* BF₃ on amorphous SiO₂ with 4.1 Si-CH₃ groups/nm², coverage 0.69 per nm², reacted: split into BCH3F2 (with CH3 from the surface, unbound) and F (on Si), 1 B-F bond opened: ωB97M-V//r2SCAN+rVV10 (remark: not checked against measurements; one small patch, and a learned potential made the glass; other products may be lower) reactive adsorption energy from the gas (negative if exothermic) -0.85 eV
* HCHO/β-Si₃N₄(0001) adsorption system with site densities of 6.0 per nm² for NH₂ and 6.0 per nm² for NH, coverage 0.67 per nm², reacted: CH4NO (with NH2 from the surface, on Si): RPBE-D3//r2SCAN+rVV10 (remark: not checked against measurements; other products may be lower) reactive adsorption energy from the gas (negative if exothermic) -1.03 eV
* acetic acid adsorbed on Si(100)-(2×1), with one H on each dimer atom, coverage 0.85 per nm², reacted: 1 of its O on 1 Si, 1 of its C on 1 Si, inserted into a surface bond, and in the surface 1 Si-Si bond opened: RPBE-D3//r2SCAN+rVV10 (remark: not checked against measurements; other products may be lower) reactive adsorption energy from the gas (negative if exothermic) -0.26 eV
* B2H6 adsorbed on bare monoclinic HfO2(-111), coverage 0.76 per nm², reacted: 1 of its B on 1 O, 3 of its H on 1 Hf, 1 of its B on 1 Hf, rearranged, and in the adsorbate 1 B-H bond opened: RPBE-D3//r2SCAN+rVV10 (remark: not checked against measurements; other products may be lower) reactive adsorption energy from the gas (negative if exothermic) -1.41 eV
* SiH2 adsorbed on Si0.5Ge0.5(100)-(2×1), with one H on each dimer atom, coverage 0.82 per nm², reacted: its Si on 1 Ge and 1 Si, inserted into a surface bond, and in the surface 1 Ge-Si bond opened: HSE06-D3//r2SCAN+rVV10 (remark: not checked against measurements; one random arrangement of the alloy) reactive adsorption energy from the gas (negative if exothermic) -3.32 eV
* hydroxylated α-Al₂O₃(0001) (15.3 bridging OH per nm²) with adsorbed WCl₅, coverage 0.73 per nm², reacted: WOHCl5 (with OH from the surface, unbound): RPBE-D3//r2SCAN+rVV10 (remark: not checked against measurements; other products may be lower) reactive adsorption energy from the gas (negative if exothermic) -1.49 eV
* atomic Cl adsorbed on GaN(0001), with H on three in four of the top Ga atoms, coverage 0.95 per nm², reacted: on 1 Ga, H2 came loose from the slab, and in the surface 2 Ga-H bonds opened and 1 H-H bond formed: RPBE-D3//r2SCAN+rVV10 (remark: not checked against measurements; the slab has an unscreened polarization field; other products may be lower) reactive adsorption energy from the gas (negative if exothermic) -2.40 eV
* WF₆ on the (111) face of fluorinated bixbyite In₂O₃ with 3.4 bridging F/nm², coverage 0.56 per nm², reacted: split into WF5 (on In and O) and F (on In), 1 W-F bond opened: r2SCAN+rVV10 (remark: not checked against measurements; other products may be lower) reactive adsorption energy from the gas (negative if exothermic) -2.15 eV
* AlEt3 adsorbed on bare NiSi(010), in the setting Pnma, whose b is the shortest axis, coverage 0.89 per nm², reacted: split into AlC4H10 (on Ni) and C2H5 (on Si), 1 Al-C bond opened: vdW-DF2 (remark: not checked against measurements; the thin slab distorts; counts from the monomer, though the vapour can be largely dimers; the surface is metastable, as it has a lower form; other products may be lower) reactive adsorption energy from the gas (negative if exothermic) -1.58 eV
* trisilylamine adsorbed on bare cubic TaN(100), distorted, coverage 0.65 per nm², reacted: split into SiH2 (on N and Ta), 3 × H (on Ta) and Si2NH4 (on N and Ta), 3 Si-H and 1 Si-N bonds opened: rev-vdW-DF2 (remark: the same calculation in r2SCAN+rVV10 missed its lab check; the thin slab distorts; the surface is metastable, as it has a lower form; other products may be lower) reactive adsorption energy from the gas (negative if exothermic) -3.31 eV
* atomic O adsorbed on hydroxylated MgO(111), with 13.1 bridging OH per nm², coverage 1.09 per nm², reacted: O2H (with OH from the surface, on Mg): rev-vdW-DF2//r2SCAN+rVV10 (remark: not checked against measurements; other products may be lower) reactive adsorption energy from the gas (negative if exothermic) -2.34 eV
* adsorbed O₂ on bare Al(111), coverage 0.91 per nm², reacted: split into 2 × O (on Al), 1 O-O bond opened: RPBE (remark: the same calculation in r2SCAN+rVV10 missed its lab check) reactive adsorption energy from the gas (negative if exothermic) -8.21 eV
* H2O2 adsorbed on chlorinated rutile TiO2(110), with 2.6 terminal Cl and 2.6 bridging Cl per nm², coverage 0.87 per nm², reacted: split into OH (on Ti) and OH (on Cl), 1 O-O bond opened: RPBE-D3//r2SCAN+rVV10 (remark: not checked against measurements; depends on the slab's thickness; other products may be lower) reactive adsorption energy from the gas (negative if exothermic) -1.82 eV
* MeSH adsorbed on hydroxylated monoclinic ZrO2(-111), with 4.5 bridging OH per nm², coverage 0.75 per nm², reacted: split into CH3S (on Zr) and H (on O), 1 S-H bond opened: RPBE-D3//r2SCAN+rVV10 (remark: not checked against measurements; other products may be lower) reactive adsorption energy from the gas (negative if exothermic) -0.91 eV
* W(CO)₆ on clean Ge(100)-p(2×2) with buckled dimers, coverage 0.78 per nm², reacted: split into WC5O5 (on Ge) and CO (on Ge), 1 W-C bond opened: HSE06-D3//r2SCAN+rVV10 (remark: the same calculation in r2SCAN+rVV10 missed its lab check; other products may be lower) reactive adsorption energy from the gas (negative if exothermic) -1.26 eV
* AsH₃/(2×2)-O/Ru(0001) with a quarter monolayer of hcp-site O, coverage 0.99 per nm², reacted: split into As (on Ru) and 3 × H (on Ru), 3 As-H bonds opened: vdW-DF2 (remark: not checked against measurements; other products may be lower) reactive adsorption energy from the gas (negative if exothermic) -1.66 eV
* B₂H₆/fluorinated w-ZnO(101̄0) (11.9 F nm⁻²), coverage 0.75 per nm², reacted: 1 of its B on 1 O, 1 of its H on 1 Zn, rearranged, and in the adsorbate 1 B-H bond opened, and in the surface 1 Zn-O bond opened and 1 Zn-O bond formed: r2SCAN+rVV10 (remark: not checked against measurements; the surface is metastable, as it has a lower form; other products may be lower) reactive adsorption energy from the gas (negative if exothermic) -0.54 eV
* AlCl3 adsorbed on bare AlN(10-10), coverage 1.08 per nm², reacted: split into AlCl2 (on Al and N) and Cl (on Al), 1 Al-Cl bond opened: rev-vdW-DF2//r2SCAN+rVV10 (remark: not checked against measurements; counts from the monomer, though the vapour can be largely dimers; other products may be lower) reactive adsorption energy from the gas (negative if exothermic) -4.06 eV
* MeSO3H adsorbed on bare β-Mo2N(001), coverage 0.69 per nm², reacted: split into CH3SO2 (on Mo) and OH (on Mo), 1 S-O bond opened: r2SCAN+rVV10 (remark: this method missed its lab check; the surface is metastable, as it has a lower form; other products may be lower) reactive adsorption energy from the gas (negative if exothermic) -4.27 eV